KSrSiO$_{3}$F in #187 was studied in SevenNet-0 (machine-learned potential), where its enthalpy of formation equals -2.7 eV per atom.
Within PBE+U, Sr2YCo3O8 in I4/mcm is found to have an enthalpy of formation of -2.4 eV per atom.
Within PET-OMat-S (machine-learned potential), Na$_{2}$SnMoN$_{4}$ in #82 is found to have an enthalpy of formation of -0.3 eV per atom.
Within PET-OMat-S (machine-learned potential), V$_{2}$Co$_{3}$Pd in #5 is found to have an enthalpy of formation of -0.1 eV per atom.